Calculated properties

crystal & case & method & result \\
\hline
gaseous EtSH⁺ & doublet, cation of: ethanethiol & ωB97X-D3(BJ) & sum of Hirshfeld atomic charges in the CH3 group 0.15 e; sum of Hirshfeld atomic charges in the CH2 group 0.19 e; sum of Hirshfeld atomic charges in the SH group 0.66 e; Hirshfeld spin density on the CH3 group 0.01; Hirshfeld spin density on the CH2 group 0.13; Hirshfeld spin density on the SH group 0.86 \\
gaseous nPrOH⁺ & doublet, cation of: 1-propanol & ωB97X-D3(BJ) & sum of Hirshfeld atomic charges in the CH3 group 0.19 e; lowest CH2 Hirshfeld group charge 0.24 e; most positive stockholder (Hirshfeld) charge on a single CH2 moiety 0.35 e; sum of Hirshfeld atomic charges in the OH group 0.22 e; Hirshfeld spin density on the CH3 group 0.09; minimum Hirshfeld spin population on a single CH2 group 0.28 \\